Calculated properties

## KBiS2 [R-3m]
r²SCAN results
electronic permittivity by r2SCAN: 6.95

## ordered Ga$_{0.75}$Al$_{0.25}$P [#215]
r²SCAN results
volume: 20 Å³/atom

## V$_{3}$O$_{7}$(OH) [#11], scheme: MBD-FI, parts: layers
HSE06 without dispersion (on r2SCAN+rVV10's structures) results
exfoliation energy in HSE06 without a dispersion term: -2.2 meV/Å²

## TeSe [P1], interstitial S
the study of a defect (r2SCAN+rVV10, against HSE06's band edges) results
defect's formation energy in mid-gap, under the growth that favours it: 1.24 eV
interstitial's formation energy in mid-gap, from its element: 1.24 eV